Simulation summary

aqueous cleavage of the Ge-Ge bond of GeH-Ge at a corner of a ten-atom cage cut from germanium and capped with H, as on a (111) face (a cluster model of germanium) by F⁻, 3 additional explicit waters, etchant concentration 1 mol/L, direct mechanism with no adduct formation, alternative to the lowest-energy path located / LC-ωPBE-D3(BJ)/SMD//B3LYP-D4 (remark: this method missed its lab check; rough, as a constrained structure stands in for a saddle; ωB97M-V's barriers for Ge and SiGe are far above those from measured etch rates) / effective activation Gibbs energy at 25 °C (maximum rise above the lowest preceding minimum, reactants included) 182.3 kJ mol⁻¹
monolayer TaOBrI in the NbOI$_2$ structure with alternating Br and I bridges and metal–metal dimers across the Br bridges, optimized from a polar starting geometry / LDA (remark: the same calculation in r2SCAN+rVV10 missed its lab check; it has no polar well) / polar metal displacement d$_M$ along the metal–oxygen chain 0.000 Å
SiO$_2$-on-Si$_3$N$_4$ structure, N atom (bonded to 3 Si at 1.68 to 1.77 Å; bonded to the added Si; 6.5 Å into the amorphous Si3N4 from the other interface) at interstitial Si (charge 0; 6.6 Å into the amorphous Si3N4 from the interface) in a stack / HSE06 ΔSCF (remark: atoms' shifts narrowly missed their lab check; one small model of the interface; includes a wider rearrangement of the stack; a bond of the stack has broken; not converged with the cell's size) / change in the same atom's N 1s binding energy on introducing the defect -0.62 eV
α-cristobalite SiO$_2$(101) surface with 4.9 single silanol groups per nm², band of the antisymmetric N-C stretch of CH3 bonded to N (mixed with the rock of CH3 bonded to N; the lower in wavenumber of 2 such; one mode per cell) at the reacting site after the step O-HfCl3* + Me2NNH2 → O-HfCl2(NHNMe2)* + HCl (earlier: HfCl4 binds at O-H and loses Cl as HCl), cell area 1.6 nm² / r²SCAN+rVV10 (remark: not checked against measurements; the product may have lower forms) / surface-normal component of the infrared intensity per cell 4.7 km/mol
CuAu-I ordered In$_{0.5}$Ga$_{0.5}$As [P-4m2], Si–H complex ($\mathrm{Si_{In}}$–$\mathrm{H_{i}}$), In and Ga in alternate (001) planes (the real alloy is mostly random), charge 0, Cs symmetry, atom: the defect's Si, with 1 H and 4 As as neighbours / r2SCAN / Einstein frequency along the stiffest axis (all other atoms fixed) 370 cm⁻¹ / Einstein wavenumber along the intermediate principal axis (all other atoms fixed) 357 cm⁻¹ / Einstein wavenumber along the softest principal axis (all other atoms fixed) 350 cm⁻¹
fluorinated monoclinic HfO2(001), with 7.6 bridging F per nm², C atom (bonded to O and Mo; one of 6 alike) of intact adsorbed Mo(CO)6, coverage 0.95 per nm² / r²SCAN on r²SCAN+rVV10 geometries (remark: one of several forms of this termination; the surface is metastable, as it has a lower form) / atoms-in-molecules (AIM) charge on C in the ground state 0.92 e / q$_{Bader}$(C) with the core hole (hole charge included) 0.41 e / gain in QTAIM electron population of the adsorbate due to the core hole (exaggerates the charge transfer) 0.08 / range (max − min) of C 1s shifts over like atoms in the initial-state approximation 0.46 eV
O_i point defect near the interface of a-HfO$_2$ on a-SiO$_2$, amorphous HfO$_2$ layer, 3.4 Å away from interface 2, bonded to 2 oxygen when the charge is +2 and to 4 hafnium when it is -2 / HSE06 (remark: one site in one model; includes a wider rearrangement of the stack; the defect moves or rebonds away from this site; this method missed its lab check) / U_eff (q = -1) -1.08 eV
hydroxylated (0001) surface of wurtzite ZnO with 5.6 bridging OH groups per nm², O atom (bonded to H and O, and to Zn of the surface; donating an H bond to O; one of 2 alike) of intact adsorbed H2O2, surface coverage 0.92 nm⁻² / r²SCAN+rVV10 (remark: the slab has an unscreened polarization field; at best metastable, as a reacted form is lower; a bond of the surface opens) / oxygen–hydrogen bond length 1.12 Å / d_O-O 1.47 Å / adsorbate–substrate bond distance d(O–Zn) 2.09 Å / r(H···O) as hydrogen-bond donor 1.32 Å / height relative to the topmost heavy atom of the surface before adsorption 0.7 Å
gas-phase formation of RhCl2I and SiH2ClI from RhCl3 and SiH2I2 via ligand exchange / transition-state theory with Eckart tunneling on ωB97M-V//ωB97X-D3(BJ) (remark: not checked against measurements; a ground state's spin is unsure; needs a change of spin, so may be far slower; overstated, as the saddle lies below the reactants) / log10 of the singlet-channel high-pressure limiting rate coefficient in cm³ molecule⁻¹ s⁻¹ at 100 °C -9.8 / log10 of the singlet-channel high-pressure limiting rate coefficient in cm³ molecule⁻¹ s⁻¹ at 200 °C -10.5 / log10 of the singlet-channel high-pressure limiting rate coefficient in cm³ molecule⁻¹ s⁻¹ at 300 °C -11.3 / log10 of the singlet-channel high-pressure limiting rate coefficient in cm³ molecule⁻¹ s⁻¹ at 400 °C -11.9
galena (PbS), Ca-for-Pb substitution ($\mathrm{Ca_{Pb}}$), under the most favourable growth conditions for the dopant, Δμ_Ca = -3.61 eV and Δμ_Pb = 0 eV relative to the elemental phases / r²SCAN+rVV10 with HSE06 band edges (remark: not checked against measurements) / formation energy in the 0 charge state with the Fermi level at the valence band maximum 0.12 eV / formation energy with the Fermi level at midgap 0.12 eV
wurtzite AlN [P63mc], Ca on Al's site next to Ge on Al's site, charge 0, atom: N with 1 Ge at 1.81 Å, 2 Al at 1.85 to 1.87 Å and 1 Ca at 2.22 Å, 1.8 Å from the defect / r2SCAN / QTAIM atomic charge of N in the ground state -2.05 e / change in N Bader charge relative to the perfect crystal 0.36 e
Cl_O in amorphous Ga-Zn oxide (Ga:Zn = 1:1), at an O position whose bonds measured 1.84 and 1.89 Å to Ga and 1.91 Å to Zn before the defect was introduced / HSE06 (remark: a learned potential made the glass; not checked against measurements; one site in one model; includes a lasting rearrangement of the glass) / Fermi level, counted upwards from the conduction band minimum, at which the ion takes two electrons and parts into a neutral O vacancy and a distant ion (charge +1) 0.04 eV
a-InGaZnO (In:Ga:Zn = 3:2:1), Ga atom (bonded to 4 O; 3.19 Å from the defect) at an O vacancy holding one H (charge -1; as H on metal; the missing O was bonded to 2 In, 1 Ga and 1 Zn; nearest metals Ga at 1.9 Å, Zn at 2.1 Å, In at 2.2 Å, In at 2.4 Å and In at 3.6 Å) / r2SCAN (remark: not checked against measurements; a learned potential made the glass; it may ionize in a larger cell; metals trap two of the electrons, and in HSE06 such forms are almost never as stable as charge +1; without the cell's charged background, about 0.2 eV higher per unit of positive charge; with the core hole its sign may differ) / initial-state contribution to the Ga 1s binding energy shift from the average over Ga atoms in the defect-free film 0.07 eV / initial-state Ga 1s core-level binding energy shift relative to the same atom in the defect-free structure 0.01 eV
ZrSiO4 [I41/amd], N on O's site next to a vacancy of O, charge +2, spin 1/2, about Cs symmetry, nucleus: Zr with 6 O at 2.01 to 2.22 Å and 1 N at 2.28 Å, 2.28 Å from the atom with the most spin / HSE06 (remark: the isotropic part lacks core polarization) / Zr-91 spin-dipolar hyperfine constant A$_{dip}$ (A∥ = A$_{iso}$ + 2A_dip) 0.72 MHz
diamond (111) face with all other surface sites capped by H atoms, reaction SiH2(g) → SiH2* (addition to dangling bonds; the Si atom bridges the two sites) at two neighbouring top atoms (bare C and bare C), 0.88 nm² surface cell / rev-vdW-DF2//r²SCAN+rVV10 (remark: r2SCAN+rVV10 missed its lab check on barriers; a lower path may exist; a spin crossing wasn't calculated) / activation barrier from the adsorbed state 0.00 eV / reverse activation energy 1.46 eV
wurtzite Al0.75Sc0.25N with Hf on 6.25% of the cation sites and compensating vacancies on 2.08% of the cation sites, (0001) film at -2% biaxial strain, one quasi-random Al32Sc12Hf3N48 cell, uniform polarization reversal through the layered hexagonal structure / r²SCAN+rVV10 (remark: this method missed its lab check; real films switch at far lower fields) / ideal coercive field from the steepest point of the switching energy profile, forward 28.0 MV/cm / intrinsic coercive field from max. dE/dP along the path, backward switching 27.6 MV/cm